DFT results

With transition-state theory on optB88-vdW//r2SCAN+rVV10 (no better than guessing on published processes), we obtain for the initial uptake of (ethylcyclopentadienyl)(pyrrolyl)ruthenium after the inhibitor acetylacetone (enol) (100 Pa; a layer with a one-molecule gap in each cell wherever it stays) on bare Ru(0001) vs. methylated amorphous SiO2 standing in for SiOCH, σ(Si-CH3) = 2.8 nm⁻², σ(OH) = 1.4 nm⁻² (precursor at 10 Pa) (remark: r2SCAN+rVV10 missed its lab check on sticking probabilities; first steps on ideal surfaces, not a film's selectivity; one patch of a glass that a learned potential made; the limits are for a further step that takes 1 s or no time; the slab may have a lower form; this approach missed its lab check on selectivity; uptake on Ru(0001) is rough) a log10 uptake-rate ratio, Ru(0001) over SiOCH, at 250 °C (lower bound) of 6.8, a log10 uptake-rate ratio, Ru(0001) over SiOCH, at 350 °C (lower bound) of 3.1, an upper limit of log10(R_Ru(0001)/R_SiOCH) for uptake at 250 °C of 8.2 and an upper limit of log10(R_Ru(0001)/R_SiOCH) for uptake at 350 °C of 7.0.